CeTiN2 (No. 62), wavelength: 5000, thickness: 10 by r2SCAN meta-GGA -> least plasma energy over polarisations 1.86 eV, ratio of the second-greatest to the greatest of the three principal plasma energies 0.93, reflectance at 5000 nm 76 %, plasmonic quality −ε1/ε2 at 5000 nm 0.15, lightness L* 64, redness a* 3